Simulation summary

Task: estimate the HSE06 on r²SCAN geometries result for an In atom (bonded to 6 O; 3.88 Å from the defect) at an O vacancy (charge 0; the missing O was bonded to 1 Ga and 2 Zn; nearest metals Ga at 1.4 Å, Zn at 1.8 Å, Zn at 1.9 Å, Ga at 2.9 Å and Ga at 3.0 Å) in melt-quenched amorphous InGaZnO$_4$ (quench rate 3 K/ps) (remark: such values missed their lab check, which had only other elements; a learned potential made the glass).
Answer: C_Q(¹¹⁵In) 196 MHz